Simulation summary

compound; symmetry; system; method; remark; result
AgLaCa2F8; I4/mmm, tetragonal; strontium-on-calcium substitution, 1 out of 4; HSE06 hybrid DFT; -; "calculated maximum bandgap in the neighbourhood of the Fermi energy 5.562 eV; calculated electronic gap between occupied and empty levels 5.562 eV"
Pt5Co4; I4/mmm, tetragonal; -; SCAN+rVV10; -; "electronic DOS in a window of about ±0.4 eV centered on the Fermi energy 0.762 states/eV per atom; spin polarization P close to the Fermi level -45.74 %; maximum local spin moment 2.166 μB"
IrIBr2; C2, monoclinic; -; rVV10; -; effective mass of electrons 0.84 m0
Mg2BaLi2Si2; R-3m, rhombohedral; cadmium-on-lithium substitution, 1 out of 14; BEEF-vdW; -; electronic DOS in a window of about ±0.4 eV centered on the Fermi energy 0.172 states/eV per atom
Zn3HgCd2S6; Pm, monoclinic; neutral cadmium on the zinc site (site 1 of 3), 24-site supercell, all Δμ = 0 relative to the elemental phases; DFT (PBEsol); -; E_form 0.45 eV
Ga7PAs5Sb; Cm, monoclinic; neutral missing arsenic atom (site 2 of 5), 42-site supercell, all Δμ = 0 relative to the elemental phases; HSE06 hybrid DFT; doubtful: it includes the strain energy of another functional's geometry; E_form 3.99 eV
thortveitite-type cobalt pyrophosphate; -; zinc-on-cobalt substitution, 1 out of 6; DFT (PBEsol); -; calculated electronic gap between occupied and empty levels 0.195 eV
PdRhYCa; F-43m, cubic; lithium-on-palladium substitution, 1 out of 8; r2SCAN meta-GGA; doubtful; energy of substitution 1.28 eV
YCoAl2; Cmcm; (001) surface, 7.0 Å film; r2SCAN meta-GGA; -; "nearest-neighbor distance averaged over all atoms 2.470 Å; slab thickness between the outermost nuclei 5.908 Å; minimum distance between any two atoms 2.352 Å"
BiCa; P63/mmc, hexagonal; -; r²SCAN+SOC; doubtful: it includes the strain energy of another functional's geometry; heat of formation -0.92 eV atom⁻¹
Ce2O2S(11-20); P-3m1, trigonal; 7.8 Å thick; HSE06 hybrid DFT; doubtful: it includes the strain energy of another functional's geometry; surface formation energy 0.80 J/m^2
AlNi4Ta2Ge5; I4/mmm, tetragonal; -; HSEsol; -; electronic DOS in a window of about ±0.4 eV centered on the Fermi energy 0.346 states/eV per atom
ullmannite-type IrSbSe(001); -; 9.3 Å thick; GW (G₀W₀@r²SCAN); -; calculated bandgap energy 0.81 eV
In2PSb; P-1; Ge substituting for P (6-fold site), 1 in 9; r2SCAN meta-GGA; -; electronic DOS in a window of about ±0.4 eV centered on the Fermi energy 0.282 states/eV per atom
Ga2Pd4HfSc; P-6m2, hexagonal; zirconium-on-hafnium substitution, 1 out of 4; r²SCAN+SOC; doubtful: it includes the strain energy of another functional's geometry; energy of substitution -0.08 eV
Ti2GeN(11-20); R-3m, rhombohedral; 7.5 Å thick; HSE06 hybrid DFT; doubtful: it includes the strain energy of another functional's geometry; surface formation energy 1.82 J/m^2
cadmium oxide (CdO); Pm-3n, cubic; (111) face, 3.6 Å thick; HSE06 hybrid DFT; -; valence band maximum below the vacuum level 6.71 eV
Mo10Si5P; I422, tetragonal; -; optPBE-vdW; -; electronic DOS in a window of about ±0.4 eV centered on the Fermi energy 0.718 states/eV per atom
TiVO4; C2221; (110) surface, 4.6 Å film; WC; doubtful: it includes the strain energy of another functional's geometry; surface formation energy 0.60 J/m^2
GaPd6Ca2; C2/m, monoclinic; -; r2SCAN meta-GGA; -; "cell length a 9.735 Å; lattice parameter b 5.670 Å; unit-cell edge length c 6.084 Å; mass density 8.060 g/cm3; nearest-neighbor distance averaged over all atoms 2.585 Å; angle between the a and c axes of the conventional cell 104.7 deg"
FeNb8; Fmmm, orthorhombic; -; MACE-MPA-0 (machine-learned potential); -; heat of formation 0.00 eV atom⁻¹
PdPt14Ru; P4/mmm, tetragonal; neutral missing platinum atom (site 5 of 5), 32-site supercell, all Δμ = 0 relative to the elemental phases; SOGGA; doubtful: it includes the strain energy of another functional's geometry; E_form 1.67 eV
ZrBi2SrO6; R3, rhombohedral; -; r2SCAN meta-GGA; -; "calculated maximum bandgap in the neighbourhood of the Fermi energy 3.534 eV; calculated electronic gap between occupied and empty levels 3.534 eV"
GaInScN3; Cc, monoclinic; cadmium-on-scandium substitution, 1 out of 6; DFT (PBEsol); -; "total spin moment per cell 1 μB; maximum local spin moment 0.159 μB"
PdCoRh2Sc4; R-3m, rhombohedral; -; DFT (PBEsol); -; electronic DOS in a window of about ±0.4 eV centered on the Fermi energy 0.588 states/eV per atom
BiTi2(100); I4/mmm, tetragonal; 8.1 Å thick; r2SCAN meta-GGA; doubtful: the cells may differ in a second way, such as a distortion that only some of them made, so their differences needn't come from the stated change; work function φ 4.05 eV
Pb2As3O6Br; P21/m; Si substituting for As (site 1 of 3), 1 in 12; PET-OMat-S (machine-learned potential); -; energy of substitution -1.79 eV
FeNi; -; thin film exposing the (110) face, around 9 Å thick, {100} surface in the parent cubic setting, substitutional Ru on the outermost Fe sites; r2SCAN meta-GGA; -; "electronic DOS in a window of about ±0.2 eV centered on the Fermi energy 0.667 states/eV per atom; spin polarization P close to the Fermi level -54.57 %; maximum local spin moment 2.973 μB"
InAuTe2; Pbcn, orthorhombic; neutral tellurium on the indium site, 32-site supercell, all Δμ = 0 relative to the elemental phases; rVV10; doubtful; E_form 1.63 eV
GaHf4GeC2; P-6m2, hexagonal; silicon-on-carbon substitution, 1 out of 8; HSE06 hybrid DFT; -; electronic DOS in a window of about ±0.4 eV centered on the Fermi energy 0.283 states/eV per atom
In3Al2Sb5; R3m; (11-20) surface, 9.0 Å film; r2SCAN meta-GGA; -; surface formation energy 0.48 J/m^2
TaHf4Se10; P-3m1, trigonal; arsenic-on-selenium substitution (site 1 of 5), 1 out of 40; r2SCAN meta-GGA; doubtful: it includes the strain energy of another functional's geometry; energy of substitution 2.22 eV